{"formula": "LaSi2", "sg": "P4332", "xc": "PBE", "remark": "doubtful: the cell is unstable against strain in DFT", "elastic stiffness coefficient c11 [GPa]": -83.49, "elastic stiffness coefficient c12 [GPa]": 159.2, "elastic stiffness coefficient c44 [GPa]": 18.57}
{"formula": "Li2NCl", "sg": "P-6m2", "xc": "PET-MAD-S 1.6 (machine-learned potential)", "elastic stiffness coefficient c11 [GPa]": 33.06, "elastic stiffness coefficient c12 [GPa]": 82.69, "elastic stiffness coefficient c13 [GPa]": 3.01, "elastic stiffness coefficient c33 [GPa]": 116.8, "elastic stiffness coefficient c44 [GPa]": 6.60}
{"formula": "InBN2", "sg": "R3m", "xc": "PET-OMat-S (machine-learned potential)", "remark": "doubtful: the cell is unstable against strain in DFT", "elastic stiffness coefficient c11 [GPa]": -169.0, "elastic stiffness coefficient c12 [GPa]": 491.3, "elastic stiffness coefficient c13 [GPa]": 103.5, "elastic stiffness coefficient c33 [GPa]": 488.9, "elastic stiffness coefficient c44 [GPa]": 47.74}
{"formula": "CaTiO3", "sg": "R3m", "xc": "MACE-MPA-0 (machine-learned potential)", "remark": "doubtful: the cell is unstable against strain in DFT", "elastic stiffness coefficient c11 [GPa]": 260.4, "elastic stiffness coefficient c12 [GPa]": 105.6, "elastic stiffness coefficient c13 [GPa]": 69.36, "elastic stiffness coefficient c33 [GPa]": 191.0, "elastic stiffness coefficient c44 [GPa]": -600.3}
{"formula": "ScInSn", "sg": "F-43m", "case": "lattice fixed to that of ScAuSn", "xc": "PET-MAD-S 1.6 (machine-learned potential)", "elastic stiffness coefficient c11 [GPa]": 90.77, "elastic stiffness coefficient c12 [GPa]": 118.6, "elastic stiffness coefficient c44 [GPa]": -14.78}
{"formula": "ScAlBN3", "sg": "P3m1", "xc": "MACE-MPA-0 (machine-learned potential)", "elastic stiffness coefficient c11 [GPa]": 163.7, "elastic stiffness coefficient c12 [GPa]": 255.9, "elastic stiffness coefficient c13 [GPa]": 116.4, "elastic stiffness coefficient c33 [GPa]": 403.7, "elastic stiffness coefficient c44 [GPa]": -422.0}
{"formula": "Li4SrTe2Br2", "sg": "P4/mmm", "case": "lattice fixed to that of Li4SrSe2Br2", "xc": "PBE", "elastic stiffness coefficient c11 [GPa]": 48.34, "elastic stiffness coefficient c12 [GPa]": 19.20, "elastic stiffness coefficient c13 [GPa]": 28.95, "elastic stiffness coefficient c33 [GPa]": 61.17, "elastic stiffness coefficient c44 [GPa]": -4.38}
{"formula": "ZnSnN2", "sg": "R-3m", "xc": "PBEsol", "remark": "doubtful: the cell is unstable against strain in DFT", "elastic stiffness coefficient c11 [GPa]": 368.3, "elastic stiffness coefficient c12 [GPa]": 120.8, "elastic stiffness coefficient c13 [GPa]": 85.33, "elastic stiffness coefficient c33 [GPa]": 332.4, "elastic stiffness coefficient c44 [GPa]": 14.44}
{"formula": "MnCoPb", "sg": "F-43m", "xc": "MACE-MPA-0 (machine-learned potential)", "elastic stiffness coefficient c11 [GPa]": 52.70, "elastic stiffness coefficient c12 [GPa]": 76.54, "elastic stiffness coefficient c44 [GPa]": -5.61}
{"formula": "W", "sg": "Fm-3m", "xc": "vdW-DF", "remark": "doubtful: the cell is unstable against strain in DFT", "elastic stiffness coefficient c11 [GPa]": 60.60, "elastic stiffness coefficient c12 [GPa]": 388.1, "elastic stiffness coefficient c44 [GPa]": -136.0}
{"formula": "Ga5SbN4As2", "sg": "P3m1", "xc": "PET-MAD-S 1.6 (machine-learned potential)", "elastic stiffness coefficient c11 [GPa]": 170.7, "elastic stiffness coefficient c12 [GPa]": 85.76, "elastic stiffness coefficient c13 [GPa]": 28.42, "elastic stiffness coefficient c33 [GPa]": 118.5, "elastic stiffness coefficient c44 [GPa]": -6.67}
{"formula": "Pb2HfTiO6", "sg": "R3m", "xc": "SevenNet-0 (machine-learned potential)", "elastic stiffness coefficient c11 [GPa]": 218.7, "elastic stiffness coefficient c12 [GPa]": 102.7, "elastic stiffness coefficient c13 [GPa]": 70.61, "elastic stiffness coefficient c33 [GPa]": 196.0, "elastic stiffness coefficient c44 [GPa]": -9.50}
{"formula": "MgRuAs2", "sg": "R3m", "xc": "PET-OMAD-S (machine-learned potential)", "elastic stiffness coefficient c11 [GPa]": 54.24, "elastic stiffness coefficient c12 [GPa]": 148.8, "elastic stiffness coefficient c13 [GPa]": 47.07, "elastic stiffness coefficient c33 [GPa]": 52.30, "elastic stiffness coefficient c44 [GPa]": -354.4}
{"formula": "TiCu", "sg": "R-3m", "xc": "MACE-MPA-0 (machine-learned potential)", "elastic stiffness coefficient c11 [GPa]": 160.0, "elastic stiffness coefficient c12 [GPa]": 103.3, "elastic stiffness coefficient c13 [GPa]": 95.83, "elastic stiffness coefficient c33 [GPa]": 184.8, "elastic stiffness coefficient c44 [GPa]": 41.31}
{"formula": "bcc In", "xc": "PET-MAD-S 1.6 (machine-learned potential)", "elastic stiffness coefficient c11 [GPa]": 28.28, "elastic stiffness coefficient c12 [GPa]": 37.74, "elastic stiffness coefficient c44 [GPa]": 3.83}
{"formula": "Ag3Au3GaSb", "sg": "R3m", "xc": "PET-OMat-S (machine-learned potential)", "elastic stiffness coefficient c11 [GPa]": 92.32, "elastic stiffness coefficient c12 [GPa]": 106.1, "elastic stiffness coefficient c13 [GPa]": 67.84, "elastic stiffness coefficient c33 [GPa]": 81.81, "elastic stiffness coefficient c44 [GPa]": -15.22}
{"formula": "Mg2AgGe", "sg": "F-43m", "xc": "PET-OMat-S (machine-learned potential)", "elastic stiffness coefficient c11 [GPa]": 28.32, "elastic stiffness coefficient c12 [GPa]": 55.74, "elastic stiffness coefficient c44 [GPa]": 15.36}
{"formula": "CuZnTi2O6", "sg": "R3", "xc": "MACE-MPA-0 (machine-learned potential)", "elastic stiffness coefficient c11 [GPa]": 232.8, "elastic stiffness coefficient c12 [GPa]": 197.1, "elastic stiffness coefficient c13 [GPa]": 113.9, "elastic stiffness coefficient c33 [GPa]": 231.3, "elastic stiffness coefficient c44 [GPa]": 24.32}
{"formula": "Sr3YSi8", "sg": "R32", "xc": "SevenNet-0 (machine-learned potential)", "elastic stiffness coefficient c11 [GPa]": 75.48, "elastic stiffness coefficient c12 [GPa]": 60.61, "elastic stiffness coefficient c13 [GPa]": 53.79, "elastic stiffness coefficient c33 [GPa]": 95.25, "elastic stiffness coefficient c44 [GPa]": 2.46}
{"formula": "TiSi2", "sg": "Fm-3m", "xc": "PBE", "remark": "doubtful: the cell is unstable against strain in DFT", "elastic stiffness coefficient c11 [GPa]": 2.40, "elastic stiffness coefficient c12 [GPa]": 131.2, "elastic stiffness coefficient c44 [GPa]": -37.68}
{"formula": "fcc Mo", "xc": "PBEsol", "remark": "doubtful: the cell is unstable against strain in DFT", "elastic stiffness coefficient c11 [GPa]": 123.8, "elastic stiffness coefficient c12 [GPa]": 327.6, "elastic stiffness coefficient c44 [GPa]": -0.26}
{"formula": "RuIrSi4", "sg": "R-3m", "xc": "MACE-MPA-0 (machine-learned potential)", "remark": "doubtful: it relaxed to a cell whose proportions differ from the given one's by over 8%", "elastic stiffness coefficient c11 [GPa]": 214.6, "elastic stiffness coefficient c12 [GPa]": 167.5, "elastic stiffness coefficient c13 [GPa]": 154.4, "elastic stiffness coefficient c33 [GPa]": 214.4, "elastic stiffness coefficient c44 [GPa]": 7.06}
{"formula": "Au3AgIn", "sg": "P3m1", "xc": "PET-OMat-S (machine-learned potential)", "elastic stiffness coefficient c11 [GPa]": 90.93, "elastic stiffness coefficient c12 [GPa]": 101.7, "elastic stiffness coefficient c13 [GPa]": 69.67, "elastic stiffness coefficient c33 [GPa]": 125.8, "elastic stiffness coefficient c44 [GPa]": 5.69}
{"formula": "Fe3Co3Ga2", "sg": "R-3m", "xc": "SevenNet-l3i5 (machine-learned potential)", "remark": "not the ground state", "elastic stiffness coefficient c11 [GPa]": 257.4, "elastic stiffness coefficient c12 [GPa]": 133.6, "elastic stiffness coefficient c13 [GPa]": 101.4, "elastic stiffness coefficient c33 [GPa]": 308.1, "elastic stiffness coefficient c44 [GPa]": 30.75}
{"formula": "B2 TaRu", "sg": "Pm-3m", "xc": "MACE-MPA-0 (machine-learned potential)", "remark": "doubtful: the cell is unstable against strain in DFT", "elastic stiffness coefficient c11 [GPa]": 131.6, "elastic stiffness coefficient c12 [GPa]": 232.3, "elastic stiffness coefficient c44 [GPa]": 42.65}
{"formula": "Pb6ZnSe7", "sg": "R-3m", "xc": "MACE-MPA-0 (machine-learned potential)", "elastic stiffness coefficient c11 [GPa]": 40.05, "elastic stiffness coefficient c12 [GPa]": 60.48, "elastic stiffness coefficient c13 [GPa]": 37.99, "elastic stiffness coefficient c33 [GPa]": 71.44, "elastic stiffness coefficient c44 [GPa]": 18.53}
{"formula": "MgTe3", "sg": "P-421m", "xc": "PBEsol", "elastic stiffness coefficient c11 [GPa]": 67.75, "elastic stiffness coefficient c12 [GPa]": 37.70, "elastic stiffness coefficient c13 [GPa]": 11.45, "elastic stiffness coefficient c33 [GPa]": 25.88, "elastic stiffness coefficient c44 [GPa]": -0.07}
{"formula": "rocksalt VH", "sg": "Fm-3m", "xc": "AM05", "remark": "doubtful: the cell is unstable against strain in DFT", "elastic stiffness coefficient c11 [GPa]": 212.7, "elastic stiffness coefficient c12 [GPa]": 209.6, "elastic stiffness coefficient c44 [GPa]": -15.37}
{"formula": "LaHg5", "sg": "P6/mmm", "xc": "PET-OMat-S (machine-learned potential)", "remark": "doubtful: it relaxed to a cell whose proportions differ from the given one's by over 8%", "elastic stiffness coefficient c11 [GPa]": 78.03, "elastic stiffness coefficient c12 [GPa]": 43.93, "elastic stiffness coefficient c13 [GPa]": 23.35, "elastic stiffness coefficient c33 [GPa]": 31.51, "elastic stiffness coefficient c44 [GPa]": -0.12}
{"formula": "BaIn4Si3", "sg": "P4/mmm", "xc": "PET-MAD-S 1.6 (machine-learned potential)", "remark": "doubtful: it relaxed to a cell whose proportions differ from the given one's by over 8%", "elastic stiffness coefficient c11 [GPa]": 58.18, "elastic stiffness coefficient c12 [GPa]": 39.04, "elastic stiffness coefficient c13 [GPa]": 28.21, "elastic stiffness coefficient c33 [GPa]": 86.97, "elastic stiffness coefficient c44 [GPa]": -17.43}
{"formula": "CsCl-type PdMn", "xc": "PET-OMat-S (machine-learned potential)", "remark": "not the ground state", "elastic stiffness coefficient c11 [GPa]": 116.6, "elastic stiffness coefficient c12 [GPa]": 122.0, "elastic stiffness coefficient c44 [GPa]": 76.09}
{"formula": "VN", "sg": "Fm-3m", "experimental value": "VN (cubic, Fm-3m): C11 = 537 GPa (epitaxial single-crystal film on MgO(001), 2.6 um thick, SAW velocity directional variation)", "xc": "PBEsol", "remark": "doubtful", "elastic stiffness coefficient c11 [GPa]": 698.0}